First-principles data

a free-standing (111) film of 5 cation layers cut from polar orthorhombic (Pca21) Hf0.5Zr0.5O2, polar axis c, Hf and Zr in alternate planes, at +3% biaxial strain, bare by r2SCAN+rVV10 (remark: not checked against measurements) -> distance between cation planes 1 and 2, counting from the positively polarised side 2.814 Å, distance between cation planes 2 and 3, counting from the positively polarised side 2.871 Å, distance between cation planes 3 and 4, counting from the positively polarised side 2.847 Å, distance between cation planes 4 and 5, counting from the positively polarised side 2.820 Å
a free-standing (101) film of 8 cation layers cut from polar orthorhombic (Pca21) ZrO2, polar axis c, with 4 H2O taken up on each face and 1 × (H⁺ taken off on the positive face and H⁺ added on the negative face) per 37 Å² cell by r2SCAN+rVV10 (remark: not checked against measurements) -> distance between cation planes 1 and 2, counting from the positively polarised side 1.806 Å, distance between cation planes 2 and 3, counting from the positively polarised side 1.834 Å, distance between cation planes 3 and 4, counting from the positively polarised side 1.829 Å, distance between cation planes 4 and 5, counting from the positively polarised side 1.833 Å, distance between cation planes 5 and 6, counting from the positively polarised side 1.832 Å, distance between cation planes 6 and 7, counting from the positively polarised side 1.829 Å
unsupported 8-cation-layer HfO₂ (112) slab cleaved from the tetragonal P42/nmc phase, 2 oxygen per 36 Å² of each face exchanged for 2 fluorine apiece, indices for lattice parameters 3.6, 3.6 and 5.2 Å by r2SCAN+rVV10 (remark: not checked against measurements; it may have no barrier to the lower form; only metastable) -> out-of-plane distance between metal-ion layers 1 and 2, numbered from the termination with the higher vacuum level 1.710 Å, out-of-plane distance between metal-ion layers 2 and 3, numbered from the termination with the higher vacuum level 1.894 Å, out-of-plane distance between metal-ion layers 3 and 4, numbered from the termination with the higher vacuum level 1.794 Å, out-of-plane distance between metal-ion layers 4 and 5, numbered from the termination with the higher vacuum level 1.841 Å, out-of-plane distance between metal-ion layers 5 and 6, numbered from the termination with the higher vacuum level 1.793 Å, out-of-plane distance between metal-ion layers 6 and 7, numbered from the termination with the higher vacuum level 1.907 Å
free-standing (0001)-cut membrane of corundum-structured Al₂O₃ (R3̄c) comprising 8 cationic layers, 1 oxygen per 20 Å² of each face exchanged for 2 chlorine apiece, indices for lattice parameters 4.8, 4.8 and 13.0 Å by r2SCAN+rVV10 (remark: not checked against measurements) -> interlayer spacing between cation layers 1 and 2 (numbered from the surface, averaged over both faces) 2.124 Å, interlayer spacing between cation layers 2 and 3 (numbered from the surface, averaged over both faces) 2.217 Å, interlayer spacing between cation layers 3 and 4 (numbered from the surface, averaged over both faces) 2.150 Å, interlayer spacing between cation layers 4 and 5 (numbered from the surface, averaged over both faces) 2.160 Å